Simulation summary

Formula & Case & Method & Remark & Result \\
\hline
hydrolytic Si–O cleavage facilitated by aqueous H$_{2}$PO$_{4}$⁻ in a Si(OSiH$_{3}$)(OH)$_{2}$-OSiH$_{3}$ cluster representing SiO$_{2}$ & 3 additional explicit water molecules, 1 M etchant, associative mechanism & ωB97M-V/SMD//B3LYP-D4 & this method missed its lab check & relative electronic energy of the pre-reactive complex (separated reactants set to zero) -54.9 kJ/mol; electronic energy of TS1 (Si–O bond formation) relative to the isolated reactants -12.2 kJ/mol; relative electronic energy of the first intermediate (adduct, separated reactants = 0) -22.9 kJ/mol; TS2 electronic energy (H transfer, vs. free reactants) -9.7 kJ/mol; electronic energy ΔE of intermediate 2 (adduct) referenced to the free reactants -15.7 kJ/mol; electronic energy of transition state 3, where the silicon–oxygen bond breaks and hydrogen is transferred, relative to infinitely separated reactants 5.5 kJ/mol \\
NH$_{3}$-facilitated water attack on cluster-modeled SiGe (SiH$_{2}$(GeH$_{3}$)-GeH$_{3}$) with Si-Ge bond rupture in an aqueous medium & 3 additional explicit water molecules, 1 M etchant, direct pathway without adduct formation & ωB97M-V/SMD//B3LYP-D4 & this method missed its lab check & relative electronic energy of the pre-reactive complex (separated reactants set to zero) -26.9 kJ/mol; electronic energy of the first transition state relative to the separated reactants (Si-O forms, Si-Ge breaks and H transfer) 36.1 kJ/mol; electronic energy change from the separated reactants to the intermediate in which the bond is broken and the central atom bears a new group -10.4 kJ/mol; TS2 electronic energy (H transfer, vs. free reactants) 12.3 kJ/mol; electronic energy of the product complex relative to the isolated reactants -74.1 kJ/mol \\
Ge–O bond-breaking reaction of the GeO$_{2}$ model cluster Ge(OH)$_{3}$-OGe(OH)$_{3}$ with AcOH in water & 3 additional explicit water molecules, 1 M etchant, associative mechanism & ωB97M-V/SMD//B3LYP-D4 & this method missed its lab check & relative electronic energy of the pre-reactive complex (separated reactants set to zero) -65.4 kJ/mol; electronic energy of TS1 (Ge–O bond formation) relative to the isolated reactants -33.3 kJ/mol; relative electronic energy of the first intermediate (adduct, separated reactants = 0) -54.8 kJ/mol; TS2 electronic energy (H transfer, vs. free reactants) -32.5 kJ/mol; electronic energy ΔE of intermediate 2 (adduct) referenced to the free reactants -46.7 kJ/mol; ΔE$_{el}$ of the Ge–O bond-breaking transition state TS3 vs. separated reactants -37.9 kJ/mol \\
the aqueous cleavage of the Si-Cl bond of Si(SiH3)3-Cl (a cluster model of silicon after a halogen's etch) by HF & 3 further explicit waters, etchant at 1 mol/L, associative path & ωB97M-V/SMD//B3LYP-D4 & this method missed its lab check & relative electronic energy of the pre-reactive complex (separated reactants set to zero) -27.5 kJ/mol; electronic energy of TS1 (Si–F bond formation) relative to the isolated reactants -20.5 kJ/mol; adduct-intermediate electronic energy measured from the reactants at infinite separation -46.4 kJ/mol; electronic energy of the product complex relative to the isolated reactants -64.4 kJ/mol \\
the aqueous oxidation of the Si-H bond of Si(AsH2)(SiH3)(OH)-H (a cluster model of silicon with arsenic) by H2O2 & 3 further explicit waters, etchant at 1 mol/L, multistep oxidation & ωB97M-V/SMD//B3LYP-D4 & this method missed its lab check & relative electronic energy of the pre-reactive complex (separated reactants set to zero) -35.2 kJ/mol; electronic energy change from the isolated reactants to the first TS (silicon–oxygen bond formation and hydrogen transfer) 17.0 kJ/mol; adduct-intermediate electronic energy measured from the reactants at infinite separation 15.6 kJ/mol; electronic energy of the second transition state relative to the separated reactants (H-O forms, Si-H breaks, O-O breaks and H transfer) 65.9 kJ/mol; electronic energy of the product complex relative to the isolated reactants -485.1 kJ/mol \\
aq. HO$_{2}$⁻ oxidation of Si(GeH$_{3}$)$_{3}$-GeH$_{3}$ (Si-Ge bond, cluster model for SiGe) & microsolvated by 3 additional H2O, c(etchant) = 1 mol/L, oxidation in multiple steps & ωB97M-V/SMD//B3LYP-D4 & this method missed its lab check & relative electronic energy of the pre-reactive complex (separated reactants set to zero) -29.1 kJ/mol; electronic energy of TS1 (Si–O bond formation) relative to the isolated reactants -21.2 kJ/mol; adduct-intermediate electronic energy measured from the reactants at infinite separation -34.6 kJ/mol; electronic energy of the second transition state relative to the separated reactants (Ge-O forms, Si-Ge breaks and O-O breaks) 21.8 kJ/mol; electronic energy of the product complex relative to the isolated reactants -458.9 kJ/mol \\
the aqueous cleavage of the Si-C bond of Si(OH)F2-CH2SiH3 (a cluster model of SiC or SiCO) by water & 3 further explicit waters, in pure water, associative path & ωB97M-V/SMD//B3LYP-D4 & this method missed its lab check & relative electronic energy of the pre-reactive complex (separated reactants set to zero) -34.0 kJ/mol; electronic energy of TS1 (Si–O bond formation) relative to the isolated reactants -21.3 kJ/mol; adduct-intermediate electronic energy measured from the reactants at infinite separation -24.2 kJ/mol; E$_{el}$(TS2, Si–C breaking and 2 H transfers) − E$_{el}$(separated reactants) 113.4 kJ/mol; electronic energy of the product complex relative to the isolated reactants -106.2 kJ/mol \\
the aqueous cleavage of the Ge-N bond of Ge(OH)3-NHGeH3 (a cluster model of germanium oxynitride) by HCl & 3 further explicit waters, etchant at 1 mol/L, its parts already together, associative path & ωB97M-V/SMD//B3LYP-D4 & this method missed its lab check & relative electronic energy of the pre-reactive complex (separated reactants set to zero) -96.3 kJ/mol; electronic energy of TS1 (Ge–Cl bond formation) relative to the isolated reactants -86.2 kJ/mol; adduct-intermediate electronic energy measured from the reactants at infinite separation -99.8 kJ/mol; second-step (Ge–N bond scission) transition-state electronic energy relative to the reactants at infinite separation -53.9 kJ/mol; electronic energy of the product complex relative to the isolated reactants -111.2 kJ/mol \\
neutral Ga–As bond hydrolysis in Ga(OH)$_{2}$(H$_{2}$O)–AsH$_{2}$ (GaAs cluster model) in water & hydrolyzed in pure water, 4 more waters included explicitly & ωB97M-V/SMD//B3LYP-D4 & this method missed its lab check; includes the metal's uptake of water; the metal may hold too few waters & relative electronic energy of the pre-reactive complex (separated reactants set to zero) -72.3 kJ/mol; electronic energy of the first transition state relative to the separated reactants (H transfer) 18.8 kJ/mol; electronic energy of the intermediate relative to the separated reactants (with the bond whole and no new group other than water on the metal) -30.4 kJ/mol; second-step (Ga–As bond scission) transition-state electronic energy relative to the reactants at infinite separation -34.0 kJ/mol; electronic energy of the product complex relative to the isolated reactants -48.7 kJ/mol \\
aqueous etch step in which HF cleaves the Si-O bond of Si(OH)$_{2}$-O in the ring cluster Si(OH)$_{2}$O(SiH$_{2}$O)$_{2}$ used to model strained SiO$_{2}$ & 3 additional explicit water molecules, 1 M etchant, associative mechanism & ωB97M-V/SMD//B3LYP-D4 & this method missed its lab check & relative electronic energy of the pre-reactive complex (separated reactants set to zero) -33.4 kJ/mol; E$_{el}$(TS1) − E$_{el}$(separated reactants) for Si–F bond formation with 2 H transfers -10.5 kJ/mol; adduct-intermediate electronic energy measured from the reactants at infinite separation -24.7 kJ/mol; ΔE(TS2, Si–O cleavage + H transfer) vs. separated reactants -11.7 kJ/mol; electronic energy of the product complex relative to the isolated reactants -63.3 kJ/mol \\
aqueous cleavage of the Si-H bond of Si-H on the dimer of a nine-atom cage cut from Si(100) and capped with H (a cluster model of silicon) by OH⁻ & 3 additional explicit water molecules, 1 M etchant, associative mechanism & ωB97M-V/SMD//B3LYP-D4 & this method missed its lab check & relative electronic energy of the pre-reactive complex (separated reactants set to zero) -23.5 kJ/mol; electronic energy of TS1 (Si–O bond formation) relative to the isolated reactants -19.6 kJ/mol; relative electronic energy of the first intermediate (adduct, separated reactants = 0) -41.9 kJ/mol; second-step (Si–H bond scission) transition-state electronic energy relative to the reactants at infinite separation 8.4 kJ/mol; ΔE$_{elec}$ of INT2 (bond broken, new group on the center) vs. separated reactants 6.1 kJ/mol; electronic energy of the third transition state (hydrogen transfer) with respect to the separated reactants 8.3 kJ/mol \\
the aqueous cleavage of the B-O bond of B(OH)2-OSi(OH)3 (a cluster model of borosilicate glass) by H3PO4 with H3O⁺ & 3 further explicit waters, etchant at 1 mol/L, its parts already together, associative path & ωB97M-V/SMD//B3LYP-D4 & this method missed its lab check & relative electronic energy of the pre-reactive complex (separated reactants set to zero) -51.6 kJ/mol; electronic energy of TS1 (B–O bond formation) relative to the isolated reactants -23.7 kJ/mol; relative electronic energy of the first intermediate (adduct, separated reactants = 0) -35.5 kJ/mol; TS2 electronic energy (H transfer, vs. free reactants) -9.2 kJ/mol; electronic energy ΔE of intermediate 2 (adduct) referenced to the free reactants -15.7 kJ/mol; ΔE$_{el}$ of the B–O bond-breaking transition state TS3 vs. separated reactants -18.3 kJ/mol \\
aqueous cleavage of the Si-O bond of Si(CH3)3-OSiH3 (a cluster model of a low-k organosilicate) by water (helped by acetic acid) & 3 additional explicit water molecules, 1 M etchant, direct pathway without adduct formation & ωB97M-V/SMD//B3LYP-D4 & this method missed its lab check & relative electronic energy of the pre-reactive complex (separated reactants set to zero) -36.4 kJ/mol; electronic energy of the transition state relative to the separated reactants (Si-O forms, Si-O breaks and H transfer) 53.4 kJ/mol; electronic energy of the product complex relative to the isolated reactants -22.3 kJ/mol \\
Si–O bond cleavage in Si(OH)$_{2}$F-OSi(OH)$_{3}$ (a cluster model of SiO$_{2}$) by H$_{3}$PO$_{4}$ together with H$_{3}$O⁺ in aqueous solution & associative mechanism, 3 additional explicit waters, preformed etchant complex at 1 mol/L & ωB97M-V/SMD//B3LYP-D4 & this method missed its lab check & relative electronic energy of the pre-reactive complex (separated reactants set to zero) -73.8 kJ/mol; electronic energy of TS1 (Si–O bond formation) relative to the isolated reactants -37.8 kJ/mol; relative electronic energy of the first intermediate (adduct, separated reactants = 0) -55.1 kJ/mol; TS2 electronic energy (H transfer, vs. free reactants) -17.9 kJ/mol; electronic energy ΔE of intermediate 2 (adduct) referenced to the free reactants -28.0 kJ/mol; ΔE$_{el}$ of the Si–O bond-breaking transition state TS3 vs. separated reactants -25.7 kJ/mol \\
HF-mediated Ga–O bond scission in the Ga$_{2}$O$_{3}$ model cluster Ga(OH)F(H$_{2}$O)-OGa(OH)$_{2}$(H$_{2}$O) in water & pathway with the entering group first bound to the metal, at 1 M etchant with 3 more explicit waters & ωB97M-V/SMD//B3LYP-D4 & this method missed its lab check; includes the metal's uptake of water; the metal may hold too few waters; forms with a further bridge, which can be much lower, were left out & relative electronic energy of the pre-reactive complex (separated reactants set to zero) -66.2 kJ/mol; E$_{el}$(TS1) − E$_{el}$(separated reactants) for Ga–F bond formation with 2 H transfers -54.6 kJ/mol; ΔE$_{el}$ of the intermediate vs. separated reactants (scissile bond intact, new non-aqua ligand on the metal) -127.6 kJ/mol; second-step (Ga–O bond scission) transition-state electronic energy relative to the reactants at infinite separation -82.2 kJ/mol; electronic energy of the product complex relative to the isolated reactants -86.5 kJ/mol \\
the aqueous cleavage of the Ti-O bond of Ti(OH)3-OTi(OH)3 (a cluster model of TiO2) by water (helped by NH3) & 3 further explicit waters, etchant at 1 mol/L, hydrolysis & ωB97M-V/SMD//B3LYP-D4 & this method missed its lab check; includes the metal's uptake of water; the metal may hold too few waters; forms with a further bridge, which can be much lower, were left out & relative electronic energy of the pre-reactive complex (separated reactants set to zero) -93.5 kJ/mol; electronic energy of the Ti–O bond-breaking TS with respect to the isolated reactants -57.1 kJ/mol; electronic energy of the product complex relative to the isolated reactants -69.4 kJ/mol \\
aqueous cleavage of the Si-O bond of Si(OH)2-O in the ring Si(OH)2O(Si(OH)2O)3 (a cluster model of SiO2) by F⁻ & 3 additional explicit water molecules, 1 M etchant, associative mechanism & ωB97M-V/SMD//B3LYP-D4 & this method missed its lab check & relative electronic energy of the pre-reactive complex (separated reactants set to zero) -99.4 kJ/mol; electronic energy of TS1 (Si–F bond formation) relative to the isolated reactants -73.9 kJ/mol; adduct-intermediate electronic energy measured from the reactants at infinite separation -86.7 kJ/mol; second-step (Si–O bond scission) transition-state electronic energy relative to the reactants at infinite separation -53.3 kJ/mol; electronic energy of the product complex relative to the isolated reactants -81.9 kJ/mol \\
the aqueous cleavage of the Si-H bond of Si(GeH3)(OH)2-H (a cluster model of SiGe) by HF & 3 further explicit waters, etchant at 1 mol/L, associative path & ωB97M-V/SMD//B3LYP-D4 & this method missed its lab check & relative electronic energy of the pre-reactive complex (separated reactants set to zero) -37.9 kJ/mol; E$_{el}$(TS1) − E$_{el}$(separated reactants) for Si–F bond formation with 2 H transfers -4.0 kJ/mol; adduct-intermediate electronic energy measured from the reactants at infinite separation -18.9 kJ/mol; E$_{elec}$ of the Si–H cleavage/H-transfer transition state TS2 relative to the sum of the isolated reactant energies 12.9 kJ/mol; electronic energy of the product complex relative to the isolated reactants -118.8 kJ/mol \\
the aqueous cleavage of the Al-O bond of AlF2(H2O)-OAl(OH)2(H2O) (a cluster model of Al2O3) by H2O2 (keeping its O-O bond) & 3 further explicit waters, etchant at 1 mol/L, a path on which the metal first binds the new group & ωB97M-V/SMD//B3LYP-D4 & this method missed its lab check; includes the metal's uptake of water; the metal may hold too few waters; forms with a further bridge, which can be much lower, were left out & relative electronic energy of the pre-reactive complex (separated reactants set to zero) -90.5 kJ/mol; electronic energy of TS1 (Al–O bond formation) relative to the isolated reactants -82.8 kJ/mol; E$_{el}$(INT1, bond intact, new non-water group on the metal) − E$_{el}$(separated reactants) -89.0 kJ/mol; ΔE(TS2, 2 H transfers) relative to separated reactants -55.8 kJ/mol; IM2 electronic energy vs. isolated reactants (non-water ligand added to metal, target bond unbroken) -71.1 kJ/mol; ΔE$_{el}$ of the Al–O bond-breaking transition state TS3 vs. separated reactants -32.4 kJ/mol \\
aqueous cleavage of the Si-O bond of SiF2-O in the ring SiF2O(SiH2O) (a cluster model of strained SiO2) by water & associative pathway in pure water, 3 extra explicit H2O & ωB97M-V/SMD//B3LYP-D4 & this method missed its lab check & relative electronic energy of the pre-reactive complex (separated reactants set to zero) -16.4 kJ/mol; relative electronic energy of the first intermediate (adduct, separated reactants = 0) -76.7 kJ/mol; TS2 electronic energy (H transfer, vs. free reactants) -74.3 kJ/mol; electronic energy ΔE of intermediate 2 (adduct) referenced to the free reactants -92.0 kJ/mol; electronic energy of transition state 3, where the silicon–oxygen bond breaks and hydrogen is transferred, relative to infinitely separated reactants -87.5 kJ/mol; electronic energy of the product complex relative to the isolated reactants -158.6 kJ/mol \\
aqueous Si(OSiH$_{3}$)$_{2}$(GeH$_{3}$)-GeH$_{3}$ + HO$_{2}$⁻ reaction (oxidation at the Si–Ge bond, cluster model of SiGe under native oxide) & microsolvated by 3 additional H2O, c(etchant) = 1 mol/L, oxidation in multiple steps & ωB97M-V/SMD//B3LYP-D4 & this method missed its lab check & relative electronic energy of the pre-reactive complex (separated reactants set to zero) -32.7 kJ/mol; adduct-intermediate electronic energy measured from the reactants at infinite separation -82.2 kJ/mol; electronic energy of the second transition state relative to the separated reactants (Ge-O forms, Si-Ge breaks and O-O breaks) -56.4 kJ/mol; electronic energy of the product complex relative to the isolated reactants -539.3 kJ/mol \\
the aqueous cleavage of the W-O bond of WO2(OH)-OWO2OH (a cluster model of WO3) by NH3 & 3 further explicit waters, etchant at 1 mol/L, a path on which the metal first binds the new group & ωB97M-V/SMD//B3LYP-D4 & this method missed its lab check; includes the metal's uptake of water; the metal may hold too few waters; forms with a further bridge, which can be much lower, were left out & relative electronic energy of the pre-reactive complex (separated reactants set to zero) -138.7 kJ/mol; electronic energy change from the isolated reactants to the first TS (tungsten–nitrogen bond formation and hydrogen transfer) -57.6 kJ/mol; ΔE$_{el}$ of the intermediate vs. separated reactants (scissile bond intact, new non-aqua ligand on the metal) -133.7 kJ/mol; second-step (W–O bond scission) transition-state electronic energy relative to the reactants at infinite separation -78.3 kJ/mol; electronic energy of the product complex relative to the isolated reactants -116.2 kJ/mol \\
Si-Si oxidation step for Si in HCl/H$_{2}$O$_{2}$/H2O solution (cluster model: SiH$_{2}$(SiH$_{3}$)-SiH$_{3}$) & 3 additional explicit water molecules, 1 M preassociated etchant, single-step oxidation & ωB97M-V/SMD//B3LYP-D4 & this method missed its lab check & relative electronic energy of the pre-reactive complex (separated reactants set to zero) -22.2 kJ/mol; electronic energy of the transition state relative to the separated reactants (2 Si-O bonds form, Si-Si breaks, O-O breaks and H transfer) 93.6 kJ/mol; electronic energy of the product complex relative to the isolated reactants -529.9 kJ/mol \\
aqueous cleavage of the Si-H bond of SiH(SiH3)2-H (a cluster model of silicon) by F⁻ with NH4⁺ & associative mechanism, 3 additional explicit waters, preformed etchant complex at 1 mol/L & ωB97M-V/SMD//B3LYP-D4 & this method missed its lab check & relative electronic energy of the pre-reactive complex (separated reactants set to zero) -22.5 kJ/mol; electronic energy of TS1 (Si–F bond formation) relative to the isolated reactants 6.6 kJ/mol; adduct-intermediate electronic energy measured from the reactants at infinite separation -2.1 kJ/mol; E$_{elec}$ of the Si–H cleavage/H-transfer transition state TS2 relative to the sum of the isolated reactant energies 59.8 kJ/mol; electronic energy of the product complex relative to the isolated reactants -49.1 kJ/mol \\
the aqueous cleavage of the Al-O bond of Al(OH)2(H2O)-OAl(OH)2(H2O) (a cluster model of Al2O3) by water & 3 further explicit waters, in pure water, hydrolysis & ωB97M-V/SMD//B3LYP-D4 & this method missed its lab check; includes the metal's uptake of water; the metal may hold too few waters; forms with a further bridge, which can be much lower, were left out & relative electronic energy of the pre-reactive complex (separated reactants set to zero) -86.2 kJ/mol; electronic energy of the Al–O bond-breaking TS with respect to the isolated reactants -40.0 kJ/mol; electronic energy of the product complex relative to the isolated reactants -59.4 kJ/mol \\
aqueous cleavage of the Si-O bond of Si(OSi(OH)3)2F-OSi(OH)3 (a cluster model of SiO2) by HF with H3O⁺ & associative mechanism, 3 additional explicit waters, preformed etchant complex at 1 mol/L & ωB97M-V/SMD//B3LYP-D4 & this method missed its lab check & relative electronic energy of the pre-reactive complex (separated reactants set to zero) -60.6 kJ/mol; electronic energy change from the isolated reactants to the first TS (silicon–fluorine bond formation and hydrogen transfer) -15.5 kJ/mol; adduct-intermediate electronic energy measured from the reactants at infinite separation -37.6 kJ/mol; ΔE(TS2, Si–O cleavage + H transfer) vs. separated reactants -28.4 kJ/mol; electronic energy of the product complex relative to the isolated reactants -56.7 kJ/mol \\
the aqueous cleavage of the Si-O bond of SiH-O at a corner of the cage Si4O6, whose other corners bear H (a cluster model of hydrogen silsesquioxane) by water (helped by H3PO4) & 3 further explicit waters, etchant at 1 mol/L, associative path & ωB97M-V/SMD//B3LYP-D4 & this method missed its lab check & relative electronic energy of the pre-reactive complex (separated reactants set to zero) -25.1 kJ/mol; electronic energy of TS1 (Si–O bond formation) relative to the isolated reactants -19.6 kJ/mol; relative electronic energy of the first intermediate (adduct, separated reactants = 0) -29.0 kJ/mol; E$_{el}$(TS2, Si–O forming) − E$_{el}$(separated reactants) -4.6 kJ/mol; electronic energy ΔE of intermediate 2 (adduct) referenced to the free reactants -21.9 kJ/mol; ΔE$_{el}$ of the Si–O bond-breaking transition state TS3 vs. separated reactants -9.0 kJ/mol \\
oxidative attack of peracetic acid on the Ge–Si bond of Ge(GeH$_{3}$)(SiH$_{3}$)(OH)–SiH$_{3}$ (a cluster mimicking SiGe) in aqueous medium & microsolvated by 3 additional H2O, c(etchant) = 1 mol/L, oxidation in multiple steps & ωB97M-V/SMD//B3LYP-D4 & this method missed its lab check & relative electronic energy of the pre-reactive complex (separated reactants set to zero) -43.1 kJ/mol; electronic energy of TS1 (Si–O bond formation) relative to the isolated reactants 14.3 kJ/mol; electronic energy of the first intermediate relative to the separated reactants (with the bond whole) 2.6 kJ/mol; TS2 electronic energy (H transfer, vs. free reactants) 6.7 kJ/mol; electronic energy of the second intermediate relative to the separated reactants (with the bond whole) -8.5 kJ/mol; electronic energy of the third transition state relative to the separated reactants (Ge-O forms, Ge-Si breaks and O-O breaks) 9.9 kJ/mol \\
hydrolysis of Si(NHSiH$_{3}$)(OSiH$_{3}$)(OH)-NHSiH$_{3}$ (a SiON cluster model) at the Si-N bond by liquid water & associative pathway in pure water, 3 extra explicit H2O & ωB97M-V/SMD//B3LYP-D4 & this method missed its lab check & relative electronic energy of the pre-reactive complex (separated reactants set to zero) -34.4 kJ/mol; E$_{el}$(TS1) − E$_{el}$(separated reactants) for Si–O bond formation with 2 H transfers 17.8 kJ/mol; relative electronic energy of the first intermediate (adduct, separated reactants = 0) 12.6 kJ/mol; TS2 electronic energy (H transfer, vs. free reactants) 13.0 kJ/mol; electronic energy ΔE of intermediate 2 (adduct) referenced to the free reactants -42.4 kJ/mol; ΔE$_{el}$ of the Si–N bond-breaking transition state TS3 vs. separated reactants -37.0 kJ/mol \\
HF-mediated Si–Ge bond scission in the SiGe model cluster SiF$_{3}$-GeH$_{3}$ in water & 3 additional explicit water molecules, 1 M etchant, associative mechanism & ωB97M-V/SMD//B3LYP-D4 & this method missed its lab check & relative electronic energy of the pre-reactive complex (separated reactants set to zero) -19.8 kJ/mol; E$_{el}$(TS1) − E$_{el}$(separated reactants) for Si–F bond formation with 2 H transfers -17.2 kJ/mol; relative electronic energy of the first intermediate (adduct, separated reactants = 0) -50.4 kJ/mol; second-step (Si–Ge bond scission) transition-state electronic energy relative to the reactants at infinite separation 42.6 kJ/mol; ΔE$_{elec}$ of INT2 (bond broken, new group on the center) vs. separated reactants 34.7 kJ/mol; electronic energy of the third transition state relative to the separated reactants (Si-O forms and 2 H transfers) 39.2 kJ/mol \\
aqueous-phase scission of the silicon–germanium bond in SiH(GeH$_{3}$)(SiH$_{3}$)-GeH$_{3}$ (a molecular model for SiGe) by the HF$_{2}$⁻ ion & 3 additional explicit water molecules, 1 M etchant, associative mechanism & ωB97M-V/SMD//B3LYP-D4 & this method missed its lab check & relative electronic energy of the pre-reactive complex (separated reactants set to zero) -24.8 kJ/mol; electronic energy of TS1 (Si–F bond formation) relative to the isolated reactants 4.0 kJ/mol; relative electronic energy of the first intermediate (adduct, separated reactants = 0) -1.4 kJ/mol; ΔE$_{elec}$ of INT2 (bond broken, new group on the center) vs. separated reactants 26.2 kJ/mol; relative electronic energy of TS3 (transfer of 2 H, separated reactants = 0) 52.4 kJ/mol; electronic energy of the product complex relative to the isolated reactants -88.7 kJ/mol \\
aqueous cleavage of the Zn-O bond of Zn(OH)(H2O)2-OZn(OH)(H2O)2 (a cluster model of an oxide of In, Ga, Zn or Sn, such as IGZO or ITO) by HF2⁻ with NH4⁺ & 3 extra explicit H2O, [preassociated etchant] = 1 M, via initial coordination of the entering group to the metal & ωB97M-V/SMD//B3LYP-D4 & this method missed its lab check; includes the metal's uptake of water; the metal may hold too few waters; forms with a further bridge, which can be much lower, were left out & relative electronic energy of the pre-reactive complex (separated reactants set to zero) -117.6 kJ/mol; electronic energy of TS1 (Zn–F bond formation) relative to the isolated reactants -105.5 kJ/mol; ΔE$_{el}$ of the intermediate vs. separated reactants (scissile bond intact, new non-aqua ligand on the metal) -124.0 kJ/mol; second-step (Zn–O bond scission) transition-state electronic energy relative to the reactants at infinite separation -80.9 kJ/mol; electronic energy of the product complex relative to the isolated reactants -106.2 kJ/mol \\